Computed values

Crystal; Symmetry; Case; Functional; Remark; Result
ordered In₀.₅Al₀.₅P; #115; Cu atom occupying an Al lattice site (Cu_Al), under the most favourable growth conditions for the dopant, Δμ_Cu = -0.08 eV and Δμ_Al = -1.28 eV relative to the elemental phases; r²SCAN with HSE06 band edges; "not converged with the cell's size; not checked against measurements"; formation energy with Fermi level at valence band top (charge 0) 1.81 eV
ruthenium monosilicide; #221; freestanding 1.77-nm-thick (111)-oriented thin film, 21 atomic layers, Si-terminated on both sides, T = 300 K, transport along [101̄]; r2SCAN; not checked against measurements; "ballistic conductance per width 10.9 G₀/nm; ballistic conductance per cross-sectional area 0.477 ×10¹⁵ S/m²; ratio to the bulk's ballistic conductance per area 1.11; ratio to the bulk's conductivity (at the same constant relaxation time) 0.860"
amorphous In-Zn oxide (In:Zn = 2:1); -; "O atom (bonded to 4 In; 2.54 Å from the defect) at an O vacancy holding one H (charge -1; as H on metal; the missing O was bonded to 3 In; nearest metals In at 1.7 Å, In at 1.9 Å, In at 2.2 Å, In at 3.3 Å and In at 3.7 Å)"; r2SCAN; "such values missed their lab check; a learned potential made the glass; it may ionize in a larger cell; metals trap two of the electrons, and in HSE06 such forms are almost never as stable as charge +1"; "quadrupole coupling C_Q of ¹⁷O 1.70 MHz; field-gradient asymmetry η 0.35"
hexagonal boron nitride; -; Mg–C complex (Mg_B–C_N), at the measured lattice, charge +1, spin 1/2, about Cs symmetry, nucleus: Mg with 3 N at 2.01 to 2.10 Å and 1 C at 2.10 Å, part of the defect, 2.01 Å from the atom with the most spin; HSE06; the isotropic part lacks core polarization; "isotropic ²⁵Mg hyperfine coupling a 6.60 MHz; axial ²⁵Mg hyperfine coupling b (A∥ = a + 2b) -0.57 MHz"
a-ZrO₂/a-SiO₂ stack; -; "Zr atom (bonded to 5 O at 1.93 to 2.17 Å; 2.0 Å from the defect's centre; 1.4 Å into the amorphous ZrO2 from the interface) at an O vacancy (charge +2; 0.3 Å into the amorphous ZrO2 from the interface) in a stack"; PBEsol ΔSCF on HSE06 geometries; "atoms' shifts narrowly missed their lab check; one small model of the interface; includes a wider rearrangement of the stack; atoms move off their sites"; "core-level Zr 3d binding-energy shift (relative to the same atom without the defect) 0.93 eV; initial-state part of the Zr 3d shift (relative to the same atom without the defect) 1.04 eV; final-state (screening) part of the Zr 3d shift (relative to the same atom without the defect) -0.11 eV"
hydroxylated hexagonal La₂O₃(0001) surface at a coverage of 10.0 OH nm⁻²; -; "I atom (in H2ISi; bonded to Si) of reacted SiH2I2 (split into H2ISi (on O) and I (on La)), at a coverage of 0.83/nm²"; r²SCAN ΔSCF on r²SCAN+rVV10 geometries; "not checked against measurements; one of several forms of this termination; the surface is metastable, as it has a lower form; other products may be lower"; initial-state part of the I 3d5/2 shift (relative to I bonded to Si in gaseous SiH2I2) -1.78 eV
amorphous oxide with a metal composition of In:Ga:Zn = 2:1:1; -; "O atom (bonded to 3 In; 3.58 Å from the defect) at an O vacancy holding one H (charge -1; as H on metal; the missing O was bonded to 3 In and 1 Zn; nearest metals Zn at 1.7 Å, In at 1.9 Å, In at 2.0 Å, In at 2.4 Å and Ga at 3.7 Å)"; HSE06 on r²SCAN geometries; "such values missed their lab check; a learned potential made the glass; it may ionize in a larger cell; metals trap two of the electrons, and in HSE06 such forms are almost never as stable as charge +1"; quadrupole coupling C_Q of ¹⁷O 3.86 MHz
wurtzite GaN; P63mc; Mg on Ga's site next to Zn on Ga's site, charge 0, spin 1, about Cs symmetry, nucleus: Ga with 4 N at 1.94 to 1.95 Å, 4.91 Å from the atom with the most spin, mean of 2 alike; PBEsol on HSE06 geometries; "probably depends on the cell's size; not a gapped ground state in this method; the sign means little, as η is near 1"; quadrupole coupling eQVzz/h of ⁶⁹Ga 1.88 MHz
cobalt; #194; under uniaxial tension along [101̄0], all other stress components relaxed; PBEsol; -; stiffness of the softest long-wavelength acoustic wave (at 10% tensile strain) 4.8 GPa
Ag in bcc W at the Σ = 3 symmetric tilt boundary, GB plane (111), rotation axis [11̄0]; -; most favorable interstitial site, 1 solute per 0.70 nm² of boundary; r2SCAN; this method missed its lab check; segregation energy from a substitutional site in bulk W (negative if bound) -0.24 eV
monoclinic ZrO2; P21/c; Nb on Zr's site next to a vacancy of O, charge 0, spin 1/2, on the O site with 4 Zr at a mean 2.21 Å, about C1 symmetry, nucleus: O with 1 Nb at 2.04 Å and 2 Zr at 2.07 to 2.14 Å, 2.04 Å from the atom with the most spin; DD-PBE0 on HSE06 geometries; the sign means little, as η is near 1; quadrupole coupling eQVzz/h of ¹⁷O -1.45 MHz
LaF₃(0001) facet; -; reaction La(OH)2* + F* → La vacancy + LaF(OH)2(g) at a top La atom (originally bonded to 9 F), in-plane supercell area: 1.33 nm2; rev-vdW-DF2//r²SCAN+rVV10; not checked against measurements; desorption energy of the etch product 5.56 eV
MgCl₂(101̄4) facet; -; ligand transfer Cl* + Zn(C2H5)2 → C2H5* + ZnCl(C2H5), which hands C2H5 to a top Mg atom (originally bonded to 5 Cl), in-plane supercell area: 1.56 nm2; RPBE//r²SCAN+rVV10; "r2SCAN+rVV10 missed its lab check on barriers; a lower path may exist; the saddle may be that of another motion"; "activation barrier (from the adsorbed state) 1.34 eV; transition-state energy (relative to the separated reactants) 1.77 eV; reverse barrier (from the adsorbed products) 0.09 eV"
CH2CH2I adsorbed on Mo(110) precovered with 1.1 PhMe per nm²; -; periodic surface cell of 1.75 square nanometres; rev-vdW-DF2; an adsorbed state may be short-lived; "shortest bond from adsorbate C to surface Mo 2.29 Å; shortest bond from adsorbate H to surface Mo 2.12 Å; longest C-H bond length within the adsorbate 1.14 Å; C-C bond length within the adsorbate 1.50 Å; C-I bond length within the adsorbate 2.27 Å"
shorted MIM capacitor with a wurtzite Al₀.₆₇Sc₀.₃₃N(0001) dielectric and Pt(111) electrodes; -; 8 cation planes thick, ordered alloy with zigzag chains of the rarer cation, fcc Pt strained to fit the film, abrupt single-domain model, polarized from bottom to top, with one added N atom in the layer of cation plane 3 from the bottom, one per 55 Å², neutral cell, planes counted from the interface that the polarization points away from; r²SCAN+rVV10; not checked against measurements; "density of states at the Fermi level in cation plane 7 0.011 per eV per cation; density of states at the Fermi level in cation plane 8 0.017 per eV per cation"
monoclinic hafnia; -; Cu–Sc complex (Cuᵢ–Sc_Hf), charge -1, spin 1/2, about C1 symmetry, nucleus: Cu with 3 O at 1.94 to 2.27 Å, 1 Sc at 2.58 Å and 3 Hf at 2.58 to 2.75 Å, part of the defect and with the most spin; DD-PBE0 on HSE06 geometries; "not checked against measurements; this charge is never the stable one"; quadrupole coupling eQVzz/h of ⁶³Cu -46.2 MHz
a single F adatom on monolayer MoSe2; -; -; PBEsol; not checked against measurements; adsorption energy from the free atom (negative if bound) -2.078 eV
pyridine adsorbed on Si(111), with one OH on each top Si atom; -; 0.87 intact molecules per nm²; HSE06-D3//r²SCAN+rVV10; "not checked against measurements; an idealized termination"; adsorption energy (negative if bound) -0.69 eV
the reaction Ti(CH3)2Cp2* → Ti(CH3)2(Cp)* + (Cp)* on Si-terminated C54-TiSi2(111) precovered with 7.7 CH3 per nm²; -; 1.82 nm² cell; harmonic transition-state theory on RPBE//rev-vdW-DF2; "the surface itself rearranges; only an estimate, as no saddle converged; may be too fast, as any rise to the separated fragments isn't counted; the reactant is unbound in this method, so this means little"; "log10 of the forward rate constant in s⁻¹ (200 °C) -15.7; log10 of the forward rate constant in s⁻¹ (300 °C) -10.2; log10 of the forward rate constant in s⁻¹ (400 °C) -6.4"
SiMe3Cl adsorbed on α-cristobalite SiO2(101) with 4.9 OCH3 per nm²; -; 0.61 intact molecules per nm²; ωB97M-V//r²SCAN+rVV10; "not checked against measurements; distant slab atoms move, so it may depend on the cell's size"; adsorption energy (negative if bound) -0.45 eV
bixbyite indium(III) oxide; -; Br atom occupying an O lattice site (Br_O), net spin moment: 0 μB for charge +3, 1 μB for charge +2; DD-r²SCAN; "from an extrapolated curve; such values missed their lab check"; "relaxation energy (charge +3, from the geometry of charge +2) 1.94 eV; Huang Rhys factor (charge +3, from the geometry of charge +2) 53"
pristine m-WO₃(001); -; ordered monolayer of the carboxylic acid C7H5F9O2 (R-COOH → RCOO* + H*, R = 1H,1H,2H,2H-perfluorohexyl, H* on a surface anion), 3.69 × 10¹⁴ molecules/cm², 2 per cell; optB88-vdW on rev-vdW-DF2 geometries; "this kind of calculation missed its lab check; such changes were mostly too negative; protons moved, so the layer isn't quite the equation's product"; change in work function on coating (the step in the vacuum level, with no band bending) -0.65 eV
boron- and lanthanum-codoped wurtzite AlN, with 12.5% and 12.5% of cation sites occupied, respectively; -; 0 GPa, one Al₃₆B₆La₆N₄₈ quasirandom supercell, lowest of the unconstrained ferroelectric switching paths found, 48 formula units; LDA; not checked against measurements; switching barrier 36.0 meV per formula unit
aqueous [La(HSO4)(H2O)7]²⁺; -; "square antiprismatic, singlet, ligand bound by 1 sulfuryl O, protonated at sulfuryl O; ligand, in any protonation state: sulfate"; B3LYP-D4/C-PCM with 12 explicit outer waters; -; "mean bond length from La to the ligand's sulfuryl O 2.611 Å; mean bond length from La to water 2.634 Å; number of hydrogen bonds donated to the outer waters 11; number of hydrogen bonds accepted from the outer waters 4"
amorphous Ga-Zn mixed oxide with a molar Ga-to-Zn ratio of 1:2; -; "O atom (bonded to 2 Ga and 1 Zn; 3.22 Å from the defect) at an O vacancy holding one H (charge -1; as H on metal; the missing O was bonded to 1 Ga and 3 Zn; nearest metals Ga at 1.7 Å, Zn at 1.9 Å, Zn at 2.1 Å, Zn at 2.3 Å and Ga at 3.5 Å)"; r2SCAN; "not checked against measurements; a learned potential made the glass; metals trap two of the electrons, and in HSE06 such forms are almost never as stable as charge +1; without the cell's charged background, about 0.2 eV higher per unit of positive charge; with the core hole its sign may differ"; "initial-state O 1s binding-energy shift (relative to its element's mean in the defect-free film) -0.20 eV; initial-state O 1s binding-energy shift (relative to the same atom without the defect) -0.12 eV"
a single Sn adatom on Ir(100); -; -; PBEsol; the same calculation in r2SCAN+rVV10 missed its lab check on metal adatoms; adsorption energy from the free atom (negative if bound) -5.948 eV
amorphous InGaZnO₄ slab bearing 6.9 OH per square nanometer of surface; -; band of the antisymmetric C-H stretch of CH3 bonded to Al (2 modes per cell) at the reacting site before the step O-AlMe(OiPr)* + H2O → O-Al(OH)(OiPr)* + CH4 (earlier: AlMe2(OiPr) monomer binds at O-H and loses Me as CH4), slab model with a cell area of 1.2 nm²; PBEsol; one small patch, and a learned potential made the glass; mean length of the stretching bonds 1.104 Å
aluminum nitride; -; Mg–C complex (Mg_Al–C_N), lowest-energy configuration for each charge state; r2SCAN; "the pair may not be bound; not checked against measurements"; "relaxation volume (charge -2, Fermi level at the valence band top) 9.5 Å³; relaxation volume (charge -2, Fermi level at the conduction band bottom) -4.0 Å³; slope of the formation energy with tensile biaxial strain in the (001) plane (charge -2, Fermi level at the valence band top) -473 meV/%; slope of the formation energy with tensile strain under uniaxial stress along [100] (charge -2, Fermi level at the valence band top) -169 meV/%"
an intermediate of the gas-phase oxygen transfer Ir(CH2CHCH2)(CO)3 + N2O → IrO(CH2CHCH2)(CO)3 + N2; -; singlet, in which the incoming O or N is bound to a CO's carbon; ωB97X-D3(BJ); -; "entropy at 298 K and 1 bar relative to the separated reactants -115.2 J/(mol K); C-O distance (additional bond between the two reactants) 1.26 Å; C-O Mayer bond order (additional bond between the two reactants) 1.23; total Hirshfeld charge on the first reactant's atoms 0.21 e"
gaseous Si(O)HBr; -; name: bromohydridooxosilicon; binary-encounter-Bethe (BEB) theory on G0W0 levels//ωB97X-D3(BJ); not checked against measurements; "total electron-impact ionization cross section at 100 eV 8.51 Å²; total electron-impact ionization cross section at 200 eV 6.66 Å²; total electron-impact ionization cross section at 500 eV 3.86 Å²; total electron-impact ionization cross section at 1000 eV 2.33 Å²"
AlIr; #221; Hf atom occupying an Al lattice site (Hf_Al); optB86b-vdW on r²SCAN geometries; not checked against measurements; solution energy (against bulk Hf and bulk Al) 0.56 eV
short-circuited TiN(111)/ZrO₂(001)/TiN(111) capacitor with a polar Pca2_1 film and Ti-terminated electrodes; -; 8 cation planes thick, rock-salt TiN strained to fit the film, abrupt single-domain model, polarization counted from cubic fluorite, with 1/2 O removed for each outermost cation at its top interface; r²SCAN+rVV10; "not checked against measurements; a band edge is near the Fermi level in r2SCAN+rVV10, so carriers may spill into the film; electrons in the film probably pin an interface's barrier"; difference between the polarities in the two interfaces' mean electron barrier (polarized up minus down) -0.17 eV